Computed values

Formula	Case	Method	Remark	Result
short-circuited Re(0001)/HfO2(001)/Re(0001) capacitor with a polar Pca2_1 film	8 cation planes thick, hcp Re strained to fit the film, abrupt single-domain model, polarization counted from cubic fluorite, at the interface that the polarization points away from	r²SCAN+rVV10	not checked against measurements; the electrode is strained by up to 5.3%	density of atomic contacts across the interface between film-side O and electrode-side Re 22.9 per nm²; shortest contact distance between film O and electrode Re atoms 2.13 Å; average O(film)–Re(electrode) bond length 2.18 Å; density of atomic contacts across the interface between film-side Hf and electrode-side Re 26.7 per nm²; shortest contact distance between film Hf and electrode Re atoms 2.90 Å; average Hf(film)–Re(electrode) bond length 3.39 Å
short-circuited Re(0001)/ZrO2(001)/Re(0001) capacitor with a polar Pca2_1 film	8 cation planes thick, hcp Re strained to fit the film, abrupt single-domain model, polarization counted from cubic fluorite, at the interface that the polarization points toward	r²SCAN+rVV10	not checked against measurements; the electrode is strained by up to 6.0%	density of atomic contacts across the interface between film-side O and electrode-side Re 7.5 per nm²; shortest contact distance between film O and electrode Re atoms 2.14 Å; average O(film)–Re(electrode) bond length 2.15 Å; density of atomic contacts across the interface between film-side Zr and electrode-side Re 30.0 per nm²; shortest contact distance between film Zr and electrode Re atoms 2.87 Å; average Zr(film)–Re(electrode) bond length 3.22 Å